Within RPBE, grain boundary diffusion of Ga along the Σ5 (310)[001] symmetric tilt grain boundary in fcc Au (remark: the same calculation in r2SCAN missed its lab check) is found to have a segregation energy referenced to the solute's lowest-energy site in bulk Au (negative values favor segregation) of -0.45 eV.